| compound | space group | theory | remark | E_f [eV/atom] | experiment |
|---|---|---|---|---|---|
| Ni2RhHoGe2 | Cmmm | DFT (PBE) | - | -0.6 | - |
| B3BiAsSb | P3m1 | PET-OMat-S (machine-learned potential) | - | 0.5 | - |
| GaScO3 | R-3 | DFT (PBEsol) | - | -2.8 | - |
| YSiGeNbSe8 | I-4m2 | MACE-MPA-0 (machine-learned potential) | - | -0.6 | - |
| TaSi2C3 | I-4m2 | DFT (r2SCAN) | - | 0.0 | - |
| ZnCu2SiO4 | P-3m1 | optB88-vdW | doubtful: it includes the strain energy of another functional's geometry | -1.2 | - |
| GeSi2C3 | Cm | optB88-vdW | - | 0.7 | - |
| AlCrBe4 | P-3m1 | DFT (PBE) | - | -0.1 | - |
| NbPb2ScO6 | Pmm2 | DFT (PBEsol) | - | -2.4 | - |
| tantalum pentoxide | Pmmn | TPSS | doubtful: it includes the strain energy of another functional's geometry | -2.8 | Ta2O5 (phase not stated): formation enthalpy -486 kcal/mol (298 K) |
| VTaBe2B2 | P-6m2 | DFT (PBEsol) | - | -0.6 | - |
| CuPt2LiO6 | R32 | AM05 | doubtful | -0.7 | - |
| tungsten triselenide | P4/ncc | DFT (r2SCAN) | doubtful: it includes the strain energy of another functional's geometry | -0.1 | - |
| VSc5N6 | P-3m1 | PET-OMat-S (machine-learned potential) | - | -1.8 | - |
| Ir4Co3SrO12 | Im-3 | PBE+U | - | -1.4 | - |
| Sn5Si3 | P-43m | DFT (PBEsol) | - | 0.1 | - |